Formula	Case	Method	Remark	Mg 2p3/2 binding energy (referenced to the vacuum level of the adsorbate-free surface, calibrated to one measured line) [eV]
pristine MgO (100) facet	surface Mg atom (bonded to 5 O, and to O of the adsorbate; 0.1 Å above the adsorbate-free surface's top heavy atom; one of 2 alike) beside reacted acetylacetone (enol) (split into C5H7O2 (on Mg) and H (on O)), adsorbate coverage of 0.71 per nm²	PBEsol ΔSCF on r2SCAN+rVV10 geometries	its calibration, in a metal, may not carry over; other products may be lower	53.54